Compound & Symmetry & System & Functional & Nearest-neighbor Cd-Ge distance (charge state -2) [Å] & Cd off-site displacement, q = -2 [Å] \\
\hline
zinc-blende GeSi & F-43m & Cd on Si's site & HSE06 & 2.49 & 0.01 \\